formula	symmetry	system	theory	remark	result
Ba₂AlNbO₆	Fm-3m, cubic	+3% uniaxial strain along [111]	DFT (PBEsol)	-	energy relative to the unstrained cell 10.31 meV/atom; uniaxial stress, positive in tension 8.697 GPa
tetragonal zircon BiVO₄	I4₁/amd, tetragonal	+4.5% uniaxial strain along [001], other dimensions held	DFT (r2SCAN)	-	energy relative to the unstrained cell 21.84 meV/atom; uniaxial stress, positive in tension 10.43 GPa
BaIrF₆	R-3m, rhombohedral	+0.75% biaxial strain in the (11-20) plane	SevenNet-l3i5 (machine-learned potential)	-	energy relative to the unstrained cell 0.442 meV/atom; mean in-plane stress, positive in tension 0.580 GPa
Mg2AgZn2Hg	C2/m	+2.25% biaxial strain in the (001) plane	BEEF-vdW	doubtful	energy relative to the unstrained cell 6.623 meV/atom
Co2HfSi2	I4/mmm	-1.5% biaxial strain in the (100) plane	PET-MAD-S 1.6 (machine-learned potential)	-	energy relative to the unstrained cell 6.280 meV/atom; mean in-plane stress, positive in tension -5.300 GPa
D022 VPd₃	-	-2% biaxial strain in the (001) plane	MEAM (force field)	-	energy relative to the unstrained cell 4.547 meV/atom; mean in-plane stress, positive in tension -2.577 GPa
GaAl₂P₂Sb	I-4m2, tetragonal	+3% biaxial strain in the (001) plane, other dimensions held	DFT (PBEsol)	-	energy relative to the unstrained cell 19.33 meV/atom; mean in-plane stress, positive in tension 4.271 GPa
ordered In₀.₇₅Al₀.₂₅As₀.₅Sb₀.₅	Pmm2, orthorhombic	+2% uniaxial strain along [010]	DFT (LDA)	-	energy relative to the unstrained cell 2.543 meV/atom; uniaxial stress, positive in tension 1.396 GPa
rhombohedral As₂Te₃	-	-4.5% uniaxial strain along [0001]	HSE06+D3(BJ)	-	energy relative to the unstrained cell 10.48 meV/atom; uniaxial stress, positive in tension -2.698 GPa
α-PbO₂	-	+3.6% shear strain between [001] and [100]	DFT (r2SCAN)	-	energy relative to the unstrained cell 3.007 meV/atom; shear stress 1.952 GPa
ordered Zn₀.₅Hg₀.₅Se₀.₂₅Te₀.₇₅	P3m1, trigonal	-0.8% biaxial strain in the (10-10) plane	DFT (r2SCAN)	-	energy relative to the unstrained cell 0.858 meV/atom; mean in-plane stress, positive in tension -0.592 GPa
Pb2AlTaO6	Fm-3m	-2% biaxial strain in the (001) plane	OFR2	-	energy relative to the unstrained cell 10.42 meV/atom; mean in-plane stress, positive in tension -6.960 GPa
SiO2	C2	-1.5% uniaxial strain along [100]	Tersoff (force field)	-	energy relative to the unstrained cell 0.969 meV/atom; uniaxial stress, positive in tension -1.072 GPa
Ba₂LaBiO₆	C2/m, monoclinic	-3% uniaxial strain along [010]	PET-OMAD-S+D3(BJ) (machine-learned potential)	-	energy relative to the unstrained cell 5.576 meV/atom; uniaxial stress, positive in tension -3.628 GPa
trirutile-type MgBi₂O₆	-	+1% uniaxial strain along [001]	DFT (PBEsol)	-	energy relative to the unstrained cell 0.809 meV/atom; uniaxial stress, positive in tension 2.014 GPa
ordered CdGeAs₀.₅P₁.₅	C2, monoclinic	-1% uniaxial strain along [100]	DFT (r2SCAN)	-	energy relative to the unstrained cell 0.561 meV/atom; uniaxial stress, positive in tension -0.772 GPa